We ran DFT (r2SCAN) on an O atom (bonded to 3 In; 2.44 Å from the defect) at an O vacancy holding one H (charge -1; as H on metal; the missing O was bonded to 4 In; nearest metals In at 1.8 Å, In at 1.9 Å, In at 2.1 Å, In at 2.8 Å and Ga at 3.7 Å) in amorphous oxide with a metal composition of In:Ga:Zn = 5:1:3 (remark: not checked against measurements; a learned potential made the glass; it may ionize in a larger cell; metals trap two of the electrons, and in HSE06 such forms are almost never as stable as charge +1; without the cell's charged background, about 0.2 eV higher per unit of positive charge; with the core hole its sign may differ) and found that its initial-state O 1s core-level shift (CLS) from the mean O binding energy in the defect-free film is -0.65 eV and its ΔE$_{B}$(O 1s, initial state) with respect to the same site in the defect-free cell is -0.25 eV. We ran DFT (r2SCAN) on an O atom (bonded to 2 In and 2 Ga; 2.52 Å from the defect) at an O vacancy holding two H (charge 0; as two H on metals; the missing O was bonded to 2 In and 2 Ga; nearest metals In at 1.9 Å, Ga at 2.1 Å, In at 2.1 Å, Ga at 2.9 Å and Ga at 3.4 Å) in amorphous oxide of In and Ga in the atomic ratio 2:1 (remark: not checked against measurements; a learned potential made the glass; includes a lasting rearrangement of the glass; with the core hole its sign may differ) and found that its initial-state O 1s core-level shift (CLS) from the mean O binding energy in the defect-free film is 0.59 eV and its ΔE$_{B}$(O 1s, initial state) with respect to the same site in the defect-free cell is 0.20 eV. We ran DFT (r2SCAN) on an O atom (bonded to 1 Ga and 2 Zn; 3.07 Å from the defect) at an O vacancy (charge +2; the missing O was bonded to 2 Ga and 1 Zn; nearest metals Zn at 1.6 Å, Ga at 2.2 Å, Ga at 2.6 Å, Zn at 3.2 Å and Ga at 3.3 Å) in amorphous oxide of Ga and Zn in the atomic ratio 1:1 (remark: not checked against measurements; a learned potential made the glass; includes a lasting rearrangement of the glass; without the cell's charged background, about 0.2 eV higher per unit of positive charge; with the core hole its sign may differ) and found that its initial-state O 1s core-level shift (CLS) from the mean O binding energy in the defect-free film is -0.45 eV and its ΔE$_{B}$(O 1s, initial state) with respect to the same site in the defect-free cell is -0.08 eV. We ran DFT (r2SCAN) on an O atom (bonded to 1 In, 1 Ga and 2 Zn; 2.51 Å from the defect) at interstitial H (charge -1; as H on metal; nearest metals Zn at 1.7 Å, In at 2.0 Å, Ga at 3.0 Å, In at 3.3 Å and Zn at 3.4 Å) in amorphous oxide with a metal composition of In:Ga:Zn = 3:2:1 (remark: not checked against measurements; a learned potential made the glass; usually not the lowest form at this charge; includes a lasting rearrangement of the glass; without the cell's charged background, about 0.2 eV higher per unit of positive charge; with the core hole its sign may differ) and found that its initial-state O 1s core-level shift (CLS) from the mean O binding energy in the defect-free film is -0.01 eV and its ΔE$_{B}$(O 1s, initial state) with respect to the same site in the defect-free cell is -0.35 eV.